Calculated properties

Formula, Space group, System, Theory, Remark, Result
ScRh4In3, R-3m, +6.75% shear strain between [1-100] and [0001], PBEsol+DMFT, -, largest lasting moment of a d shell in the paramagnet 0.075 μB; largest instantaneous moment of a d shell 1.151 μB; mass enhancement of the quasiparticles 1.113
monoclinic Cd3Mg3S2Te4, Pm, -, r2SCAN meta-GGA, -, density 4.438 g/cm³; mean distance to the nearest neighbour 2.645 Å; lattice constant a 7.640 Å; lattice constant b 4.430 Å; lattice constant c 10.89 Å; β of the conventional cell 90.09 °
Pt10NiPd, P2/m, -, DFT (PBEsol), "doubtful: the cells may differ in a second way, such as a distortion that only some of them made, so their differences needn't come from the stated change", energy relative to the Cm order -23.74 meV/atom
cubic YVO3, Pm-3m, -, SevenNet-l3i5 (machine-learned potential), without LO-TO splitting, top optical phonon 638 cm⁻¹